Task: estimate the PW91 result for TiTaCN [R3m, rhombohedral].
Answer: formation energy per atom -1.28 eV per atom

Task: estimate the WC result for VFe2Sn [Fm-3m, cubic] (remark: not the ground state).
Answer: total magnetic moment per atom 0.22 μ_B/atom